Computed values

Sr2FeO3F in P4/nmm, (001) surface, ending in F over Sr, from the bulk band edges | r2SCAN+U | E_vac − E_CBM 1.1 eV
KVO2(SO4)·3H2O in P21, (100) facet, O termination above H, 2 O and S, from the bulk band edges | r²SCAN | E_vac − E_CBM 4.6 eV
Zn3(HPO4)(SeO3)2·H2O in P-1, (011) surface, ending in ZnHSe over O, from the bulk band edges | r²SCAN | E_vac − E_CBM 2.0 eV
ordered AlSb0.5As0.5 in P-4m2, (001) facet, half a plane of Al termination above As, from the bulk band edges | HSE06 | E_vac − E_CBM 4.2 eV
Cu2SiTe3 in Cc, (021) facet, Te termination above Cu, Te and Si, from the bulk band edges | r2SCAN+rVV10 | E_vac − E_CBM 4.0 eV
LaMnSbO in P4/nmm, (100) facet, LaMnSbO termination above LaMnSbO, from the bulk band edges | r²SCAN | E_vac − E_CBM 2.9 eV
Zn(NO3)2·2H2O in P21/c, (010) facet, O termination above O, N, H, half a plane of O, H and Zn, from the bulk band edges | r2SCAN+rVV10 | E_vac − E_CBM 3.6 eV
Mg4TiN4 in P-1, (-221) facet, Mg4TiN4 termination above Mg4TiN4, from the bulk band edges | HSE06 | E_vac − E_CBM 1.8 eV
chalcopyrite BeGeAs2, (101) facet, half a plane of As termination above Be, from the bulk band edges | HSE06 | E_vac − E_CBM 3.6 eV
low-temperature orthorhombic La2NiO4, (001) facet, half a plane of O termination above O, from the bulk band edges | r2SCAN+U | E_vac − E_CBM 2.5 eV
alpha-BiTaO4, (100) facet, 2 O termination above TaO2, from the bulk band edges | HSE06 | E_vac − E_CBM 2.6 eV
Sr3CuPtO6 in C2/c, (001) facet, Sr termination above O, from the bulk band edges | r²SCAN | E_vac − E_CBM 2.3 eV
Mg2HgCdSe4 in I-42m, (101) facet, half a plane of Se termination above Mg, Se and Cd, from the bulk band edges | HSE06 | E_vac − E_CBM 4.5 eV
SrCaSiO4 in P21/m, (010) facet, O termination above SrCaSiO2, from the bulk band edges | HSE06 | E_vac − E_CBM 1.5 eV
Cu2MgO3 in Pmmn, (100) surface, ending in Cu2MgO3 over Cu2MgO3, from the bulk band edges | HSE06 | E_vac − E_CBM 2.1 eV
ordered Hf0.5Zr0.5O2 in P21/c, (11-1) facet, O termination above HfZrO2, from the bulk band edges | HSE06 | E_vac − E_CBM 3.1 eV
BaDy2NiO5 in Immm, (100) facet, BaDy2NiO5 termination above BaDy2NiO5, from the bulk band edges | HSE06 (remark: 4f levels left out) | E_vac − E_CBM 0.9 eV
ordered Sc0.125Al0.875N in Cm, (001) facet, ScAlN2 termination above Al2N2, from the bulk band edges | r²SCAN | E_vac − E_CBM 0.0 eV
Ag2AsPSe4 in P1, (1-10) facet, Se termination above As, Se and Ag, from the bulk band edges | HSE06 | E_vac − E_CBM 3.7 eV
HgCd2O3 in R-3m, (10-14) surface, ending in O over Cd, from the bulk band edges | HSE06 | E_vac − E_CBM 4.6 eV
B2SeS2 in I41md, (110) surface, ending in BS over Se, from the bulk band edges | r²SCAN | E_vac − E_CBM 3.3 eV
Bi2Pt2O7 in Fd-3m, (110) surface, ending in 2 O over BiPt, from the bulk band edges | HSE06 | E_vac − E_CBM 3.9 eV
Ca2CuZn2P3 in P63/mmc, (10-12) facet, half a plane of Ca termination above Cu (out of CuP2), 2 P (out of CuP2), Zn, half a plane of Ca and Zn, from the bulk band edges | r²SCAN | E_vac − E_CBM 2.3 eV
Mg4(CN2)N2 in Pnma, (210) surface, ending in Mg over 2 N, from the bulk band edges | r²SCAN | E_vac − E_CBM 1.6 eV